First-principles data

Calculations on interstitial K at the Frank partial of vacancy type in Si (space group Fd-3m) (Burgers vector 1/3⟨111⟩, line along ⟨110⟩, fault plane (111), core structure: 5/7 ring, with every atom fourfold, one defect per 15.4 Å of line) with DFT-r2SCAN (remark: not checked against measurements) yield a transition level above the bulk valence band (+1/-1, in the bulk) of 0.56 eV.
With RPBE, we obtain for W diffusion along the coincidence interface of Ru(0001) with Ti(0001) (matched at 16:13 surface cells, rotated by 13.9°, Ti strained by 2.2% and 2.2%) (remark: the same calculation in r2SCAN missed its lab check; an idealized interface; metastable, as the host can rebuild around the defect) a migration barrier of the pair of substitutional W and a vacancy on Ru sites (along [2-1-10]) of 1.79 eV, a migration barrier of the pair of substitutional W and a vacancy on Ru sites (along [01-10]) of 1.79 eV, a migration barrier of the W interstitial or interstitialcy (along [2-1-10]) of 3.00 eV and a migration barrier of the W interstitial or interstitialcy (along [01-10]) of 3.00 eV.
With transition-state theory on r²SCAN+rVV10, we obtain for the reaction Zn(CH3)2(g) → ZnCH3* + CH3* (dissociative adsorption) at two atoms of one trimer (bare As and bare As) on clean GaAs(111)B-2×2 (1.66 nm² cell) (remark: this method missed its lab check on barriers) a log10 of the rate of crossing the barrier in s⁻¹ (from the gas at 1 Torr, per free site, 400 °C) of -2.6, a log10 of the rate of crossing the barrier in s⁻¹ (from the gas at 1 Torr, per free site, 550 °C) of -1.8, a log10 of the rate of crossing the barrier in s⁻¹ (from the gas at 1 Torr, per free site, 700 °C) of -1.2, a log10 of the rate constant of crossing the barrier in s⁻¹ (from the adsorbed state, 400 °C) of 6.3, a log10 of the rate constant of crossing the barrier in s⁻¹ (from the adsorbed state, 550 °C) of 7.4 and a log10 of the rate constant of crossing the barrier in s⁻¹ (from the adsorbed state, 700 °C) of 8.2.
With rev-vdW-DF2, we obtain for the reaction Cu(hfac)(cod)(g) + 3 Al(CH3)3(g) → CuAl2(s) + Al(hfac)(CH3)2(g) + cod(g) + 7/8 CH3CCH(g) + 35/8 CH4(g) (cod: 1,5-cyclooctadiene, hfac: hexafluoroacetylacetonate) (remark: this method missed its lab check, putting depositions too far uphill) an electronic reaction energy of -2.90 eV, a reaction free energy with each gas at 1 bar (200 °C) of -4.24 eV, a reaction free energy with each gas at 1 bar (300 °C) of -4.52 eV and a reaction free energy with each gas at 1 bar (400 °C) of -4.79 eV.
With r²SCAN+rVV10, we obtain for the band of the umbrella of CH3 bonded to C (mixed with the wag of CH2 bonded to C and O; 2 modes per cell) at the reacting site after the step O-H* + SiMe3(OEt) → O-SiMe2(OEt)* + CH4 on hydroxylated (101) face of α-cristobalite SiO2 with 4.9 OH nm⁻² present as single silanols (cell covering 1.6 square nanometres) (remark: such values missed their lab check in r2SCAN+rVV10; the product may have lower forms) a harmonic wavenumber of the band's lowest mode of 1386 cm-1 and a harmonic wavenumber of the band's highest mode of 1406 cm-1.
With r²SCAN on HSE06 geometries, we obtain for Cd on a lattice site in Ge (at the measured lattice, charge -1, spin 1/2, about Cs symmetry, nucleus: Ge with 4 Ge at 2.44 to 2.46 Å, 6.25 Å from the atom with the most spin, mean of 2 alike) (remark: probably depends on the cell's size; sensitive to the k-mesh) a net spin on the atom (in its Voronoi cell) of 0.026 electrons.
With HSE06 on r²SCAN geometries, we obtain for a Zn atom (bonded to 4 O; to 5 O without the defect; 3.90 Å from the defect) at interstitial H (charge -1; as H on metal; nearest metals Zn at 1.6 Å, Zn at 1.8 Å, Zn at 2.5 Å, In at 2.9 Å and Zn at 3.3 Å) in indium zinc oxide (amorphous, 1 In per 2 Zn) (remark: such values missed their lab check; a learned potential made the glass; usually not the lowest form at this charge) a quadrupole coupling C_Q of ⁶⁷Zn of 18.7 MHz.
With DFT-r2SCAN, we obtain for substitutional Pd on the Zn site in ZnO (ground-state configuration in each charge state) (remark: not checked against measurements) a lowest principal value of the elastic dipole (positive if it expands the crystal) (charge 0) of 2.7 eV, a middle principal value of the elastic dipole (positive if it expands the crystal) (charge 0) of 3.4 eV and a highest principal value of the elastic dipole (positive if it expands the crystal) (charge 0) of 8.0 eV.
Calculations on a surface N atom (bonded to 4 Al; 0.1 Å below the adsorbate-free surface's top heavy atom) beside intact adsorbed Mo(CO)6 on bare AlN(10-10) surface (coverage 1.08 × 10¹⁴ cm⁻²) with HSE06 ΔSCF on r²SCAN+rVV10 geometries (remark: its lab check passed, but had no case like this; a bond of the surface opens) yield a core-level N 1s binding energy (from the vacuum level of the adsorbate-free surface, calibrated to one measured line) of 401.09 eV and a core-level N 1s binding-energy shift (relative to the substrate's own line) of -0.03 eV.
With DFT-HSE06, we obtain for the complex formed by substitutional W on the Hf site and substitutional Al on the Zr site in ordered Hf0.5Zr0.5O2 (space group Pc) (polar orthorhombic phase, Hf and Zr in alternate (001) planes, charge -2, spin 3/2, about C1 symmetry, nucleus: Zr with 7 O at 2.05 to 2.24 Å, 3.42 Å from the atom with the most spin) (remark: hardly checked against measurements for such a metal; the isotropic part lacks core polarization) an axial ⁹¹Zr hyperfine coupling b (A∥ = a + 2b) of 0.29 MHz.
With r²SCAN ΔSCF on r²SCAN+rVV10 geometries, we obtain for an S atom (bonded to 3 Ta of the surface) of reacted EtSH (split into C2H5 (on Ta), S (on Ta) and H (on Ta)) on bare θ-TaN(0001), ending in Ta (coverage 1.12 per nm²) (remark: its lab check passed, but had no case like this; the surface is metastable, as it has a lower form; other products may be lower) a core-level S 2p3/2 binding energy (from the Fermi level, calibrated to one measured line) of 161.45 eV.
With ωB97M-V/SMD//B3LYP-D4, we obtain for Ge-Ge bond cleavage by F⁻ in the germanium cluster model GeH2(GeH3)-GeH3 in water (no-adduct direct mechanism, +1 explicit H2O, 1 M etchant) (remark: this method missed its lab check; no saddle was found, so a constrained structure stands in for it; with so few waters the separated reactants lie too high, so the etchant seems too reactive) an electronic energy of the first transition state relative to the separated reactants (Ge-F forms and Ge-Ge breaks) of 62.8 kJ/mol.
Calculations on Nd-doped antipolar orthorhombic Pbca HfO2 with 6.25% Nd on the cation sites and 1.56% charge-compensating O vacancies on the O sites (on a (001) polar-phase template at 0% epitaxial strain, in its own energetically favored orientation, one Hf30Nd2O63 quasirandom configuration) with r²SCAN+rVV10 (remark: not checked against measurements) yield an energy relative to the polar Pca21 film of -13.5 meV per formula unit.
With r²SCAN+rVV10, we obtain for a shorted capacitor of monoclinic (P21/c) Hf0.5Zr0.5O2 (001) between O-ended IrO2(100) electrodes (8 cation planes thick, ordered alloy, clamped to the polar phase's lattice, twofold axis a along the polar phase's long axis, rutile IrO2 strained to fit the film, abrupt single-domain model, planes counted from an interface, mean of both sides) (remark: not checked against measurements) a density of states at the Fermi level in cation plane 1 of 0.042 per eV per cation, a density of states at the Fermi level in cation plane 2 of 0.0016 per eV per cation, a density of states at the Fermi level in cation plane 3 of 0.00016 per eV per cation and a density of states at the Fermi level in cation plane 4 of 1.04e-05 per eV per cation.
With DFT-r2SCAN, we obtain for an O vacancy with added H near the interface of monoclinic HfO2(001) on amorphous SiO2 (2.5 Å into the monoclinic HfO2 from interface 1) (remark: one site in one model; a metastable level in HSE06; the passivant doesn't stay bonded at the defect; its depth differs with its charge; the same calculation in HSE06 missed its lab check) a transition level above valence band of monoclinic HfO2 (+3/+2) of 2.52 eV.
Calculations on diffusion of the pair of substitutional Pd and a vacancy on Ni sites along the Σ3 (111)[1-10] symmetric tilt grain boundary in CsCl-type NiAl with DFT-PBEsol (remark: not checked against measurements; a lower path may exist) yield a migration barrier (along [1-10]) of 2.60 eV, a migration barrier (along [11-2]) of 2.60 eV, a migration barrier in the easiest direction minus the bulk's of 0.02 eV and a migration barrier in the easiest direction minus the bulk's, plus the segregation energy of -0.39 eV.
With r²SCAN+rVV10, we obtain for polar orthorhombic ZrO2 (space group 29) with a cation-site Ce fraction of 12.5% ((111) film with εxx = εyy = +2% in the film plane, one Zr28Ce4O64 SQS supercell, homogeneous reversal via space group Pbcm, O atoms traversing the cation planes) a volume per cation site (at the transition state) of 35.03 Å³ and a computed band gap (at the transition state) of 2.1 eV.
With ωB97M-V//ωB97X-D3(BJ), we obtain for the gas-phase dissociative ionization e⁻ + PtCl2(tmeda) → PtCl(tmeda)⁺ + Cl + 2 e⁻ (tmeda: tetramethylethylenediamine) (remark: not checked against measurements) a thermochemical threshold energy at 0 K of 9.97 eV.
With harmonic transition-state theory on rev-vdW-DF2, we obtain for the reaction Ti(N(CH3)2)3(Cp)* + H* → Ti(N(CH3)2)2(Cp)* + HN(CH3)2* on Si-terminated TiSi(210) (axes b < c < a) (remark: this method missed its lab check on barriers; only an estimate, as no saddle converged; further bonds break past the saddle) a log10 of the forward rate constant in s⁻¹ (200 °C, per site at unit coverages) of 0.3, a log10 of the forward rate constant in s⁻¹ (300 °C, per site at unit coverages) of 2.5, a log10 of the forward rate constant in s⁻¹ (400 °C, per site at unit coverages) of 4.0 and a log10 of the backward rate constant in s⁻¹ (300 °C, per site at unit coverages) of -9.4.
With DFT-HSE06, we obtain for substitutional Pt on the Al site in α-Al2O3 (space group R-3c) (charge -2, spin 1/2, about C1 symmetry, nucleus: O with 3 Al at 1.76 to 1.89 Å and 1 Pt at 2.02 Å, 2.02 Å from the atom with the most spin) (remark: this charge is never the stable one) a principal ¹⁷O hyperfine value (smallest in size) of -0.07 MHz, a principal ¹⁷O hyperfine value (middle in size) of -0.91 MHz, a principal ¹⁷O hyperfine value (largest in size) of -19.0 MHz and a core-polarization part of the isotropic ¹⁷O hyperfine coupling of 3.81 MHz.
With DFT-PBEsol, we obtain for the band of the rock of CH3 bonded to Si (the 3rd highest in wavenumber of 3 such; one mode per cell) at the reacting site after the step O-H* + SiMe3Cl → O-SiMe3* + HCl on hydroxylated monoclinic HfO2(-111) with terminal and bridging OH densities of 2.3 and 2.3 nm⁻² respectively (cell covering 1.3 square nanometres) (remark: not checked against measurements; the product may have lower forms) an infrared intensity (per cell, field normal to the surface) of 0.0 km/mol.
With DD-r²SCAN, we obtain for O on F's site next to Y on Ca's site in CaF2 (space group Fm-3m) (in its lowest form at each charge) (remark: not checked against measurements) a transition level above valence band (+1/0) of 5.75 eV, a pressure coefficient of the transition level's height above the valence band (+1/0) of -12 meV/GPa and a pressure coefficient of the transition level's depth below the conduction band (+1/0) of 83 meV/GPa.
Calculations on substitutional Hf on the Al site in RuAl (space group Pm-3m) with RPBE on r²SCAN geometries (remark: not checked against measurements) yield a solution energy (against bulk Hf and bulk Al) of -0.24 eV.
Calculations on aqueous silicon–carbon bond hydrolysis facilitated by 1,2-diaminoethane in the Si(OSiH3)(OH)2–CH3 cluster representing a low-κ organosilicate (3 extra explicit H2O, [etchant] = 1 M, associative pathway) with PBE0-D3(BJ)/SMD//B3LYP-D4 (remark: this method missed its lab check) yield a Gibbs energy of the reactant complex relative to the separated reactants (25 °C) of -2.7 kJ/mol, a Gibbs energy of the first transition state relative to the separated reactants (Si-O forms and H transfer, 25 °C) of 60.7 kJ/mol, a Gibbs energy of the intermediate relative to the separated reactants (adduct, 25 °C) of 48.9 kJ/mol, a Gibbs energy of the second transition state relative to the separated reactants (Si-C breaks and H transfer, 25 °C) of 145.0 kJ/mol and a Gibbs energy of the product complex relative to the separated reactants (25 °C) of -85.0 kJ/mol.
With DFT-r2SCAN, we obtain for an O atom (bonded to 3 In and 1 Zn; 3.28 Å from the defect) at interstitial H (charge +1; as a hydroxyl; nearest metals Zn at 2.4 Å, In at 2.6 Å, In at 2.7 Å, In at 2.7 Å and Zn at 3.0 Å) in amorphous In-Zn oxide (In:Zn = 2:1) (remark: such values missed their lab check; a learned potential made the glass; includes a lasting rearrangement of the glass) a quadrupole coupling C_Q of ¹⁷O of 2.63 MHz and a field-gradient asymmetry η of 0.83.
Calculations on OH⁻-mediated Si–Ge bond scission in the SiGe model cluster Si(OH)3-Ge(SiH3)3 in water (3 extra explicit H2O, [etchant] = 1 M, associative pathway) with r²SCAN-D4/SMD//B3LYP-D4 (remark: this method missed its lab check) yield a Gibbs energy of the reactant complex relative to the separated reactants (25 °C) of -26.8 kJ/mol, a Gibbs energy of the first transition state relative to the separated reactants (Si-O forms and H transfer, 25 °C) of 32.9 kJ/mol, a Gibbs energy of the first intermediate relative to the separated reactants (adduct, 25 °C) of -5.0 kJ/mol, a Gibbs energy of the second intermediate relative to the separated reactants (with the bond broken and a new group on the center, 25 °C) of -72.4 kJ/mol, a Gibbs energy of the third transition state relative to the separated reactants (H transfer, 25 °C) of -57.1 kJ/mol and a Gibbs energy of the product complex relative to the separated reactants (25 °C) of -90.1 kJ/mol.
With r²SCAN+rVV10, we obtain for Zr(NEtMe)4 adsorbed on hydroxylated β-Ga2O3(010), with 5.8 terminal OH and 5.8 bridging OH per nm² (molecular adsorption, coverage 0.49 nm⁻²) (remark: at best metastable, as a reacted form is lower in r2SCAN+rVV10) a deformation energy of the surface of 0.14 eV, a deformation energy of the adsorbate of 0.57 eV, an interaction energy of the deformed adsorbate and surface of -2.36 eV and a nonlocal dispersion term of the adsorption energy of -0.98 eV.
With optB88-vdW//rev-vdW-DF2, we obtain for the reaction Ru(CH2CHCHCH2)(PhEt)* + O* → Ru(CH2CHCHCH)(PhEt)* + OH* on Ru(0001) precovered with 5.0 O per nm² (1.59 nm² cell, PhEt: ethylbenzene) (remark: the same calculation in rev-vdW-DF2 missed its lab check on clean surfaces' barriers; a pose with a barely broken bond is lower; an adsorbed state may be short-lived) an activation barrier from the separately adsorbed reactants of 1.44 eV.
With r²SCAN-D4/SMD//B3LYP-D4, we obtain for the H2SO4-aided aqueous reaction of water with the SiO2 model cluster SiF3-OSiH3 that breaks the Si–O bond (reactants plus 3 explicit H2O, preformed etchant complex conc. 1 M, associative mechanism) (remark: this method missed its lab check) a Gibbs energy of the product complex relative to the separated reactants (25 °C) of 27.9 kJ/mol.
With RPBE//rev-vdW-DF2, we obtain for cyclo[C(CH3)(NCH3)N(CH3)Si]_ad → SiC(CH3)(NCH3)2_ad on the (111) surface of Ni (remark: a bond is so stretched that an adsorbate may be little more than its pieces; probably too high; only an estimate, as no saddle converged; further bonds break past the saddle) an activation barrier from the adsorbed reactant of 1.29 eV.
With DFT-r2SCAN, we obtain for the complex formed by substitutional Ge on the Y site and substitutional Ge on the Y site in bixbyite Y2O3 (-2 charge state, on two yttrium sites, one coordinated by 6 O at 2.25 to 2.33 Å and the other by 6 O at 2.28 Å) (remark: such values missed their lab check, which had only other elements) an initial-state Y 3d binding-energy shift from the perfect crystal (one atom 4.9 Å from the defect's centre) of -0.49 eV.
Calculations on substitutional Ca on the Sn site in rutile SnO2 (total magnetization (μB): 2 for q = 0, 1 for q = -1) with DFT-r2SCAN (remark: the spin is unsure) yield a mass-weighted displacement ΔQ between the charge states (0/-1) of 0.89 amu^½ Å and a largest displacement of an atom between the charge states (0/-1) of 0.03 Å.